Ti₆GaN (space group R3̄, #148) | HSE | DOS within ~0.2 eV of E_F 0.540 states/eV per atom
BaRh₂Si (space group R3̄m, #166) | r²SCAN+rVV10 | DOS within ~0.2 eV of E_F 0.407 states/eV per atom | average electron speed at the Fermi level 4.662 10⁵ m/s
HfWTi2C4 (space group R3m) | HSE03 | DOS within ~0.2 eV of E_F 0.177 states/eV per atom
Hf₂TaNbGe₂ (space group Immm, #71), +3% shear strain between [001] and [010] | GGA-PBEsol | DOS within ~0.2 eV of E_F 0.459 states/eV per atom | strain energy 4.021 meV atom⁻¹ | tangential stress 2.393 GPa
Ti₂CoIr₃ (space group R3̄m, #166) | GGA-PBEsol | DOS within ~0.2 eV of E_F 1.293 states/eV per atom | G_Hill 125.6 GPa | VRH Young's modulus 325.2 GPa | elastic tensor component C11 475.3 GPa | elastic tensor component C12 196.2 GPa | elastic tensor component C13 147.9 GPa
Ir₂ZnAl (space group Fm3̄m, #225) | vdW-DF-cx | DOS within ~0.2 eV of E_F 0.252 states/eV per atom | average electron speed at the Fermi level 9.555 10⁵ m/s
HfNbSi₂C₄ (space group P3m1, #156), -0.75% biaxial strain in the (0001) plane | MS2 | DOS within ~0.2 eV of E_F 0.376 states/eV per atom
TiNiCuAl (space group P-6m2), on the lattice of ZrNiCuAl | vdW-DF3-opt1 | DOS within ~0.2 eV of E_F 0.716 states/eV per atom